With r²SCAN shifted to the HSE06 gap, we obtain for CaH6K2Mg (Fm-3m) a n(0) of 1.71, an optical dielectric constant of 2.94, a refractive index at 589 nm of 1.76, a V_d of 24, an energy at which direct absorption first reaches 1 per micrometre of 4.68 eV and a theoretical absorption onset energy minus bandgap of 0.32 eV. Calculations on GeMoO6Ti (P-31c) with r²SCAN+U yield a basal-plane hole effective mass of 2.2 m0 and a hole effective mass along c of 4.6 m0.